crystal & space group & system & functional & remark & result \\
\hline
Sc7Al24SbN32 & Cm & non-spin-polarized & r2SCANh & - & ρ 3.49 g/cm3 \\
Y2InSe & P63/mmc & - & r2SCAN & - & bulk modulus 66 GPa \\
LuPt2B & P6222 & - & RPBE & +1.32 eV and +1.70 eV on other faces & RPBE adsorption energy difference E_ads(H) − E_ads(S) 1.49 eV \\
Ti3VMo & C2/m & (1 0 2)-oriented surface & r2SCAN & - & workfunction 3.38 eV \\
CuGa2AsTe2 & I-4m2 & - & r2SCAN+rVV10 & - & calculated band gap 0.38 eV \\
Cu6ZnGe & P-6m2 & - & r2SCAN+rVV10 & - & enthalpy of formation -0.04 eV atom⁻¹ \\
Cs6K7 & P63/mmc & (11-20)-oriented surface & r2SCAN+rVV10 & - & workfunction 2.12 eV \\
La2Sn2O7 & C2/m & - & r2SCAN+rVV10, with faces that a learned potential relaxed and DFT didn't & - & formation energy of a 5 nm nanoparticle from MLIP-relaxed slabs (no DFT relaxation) -2.476 eV atom⁻¹ \\